Calculated properties

Q: What does r²SCAN give for La2TiTaO3N3 (space group Pc)?
A: The net magnetization is 0.0 μ_B/atom.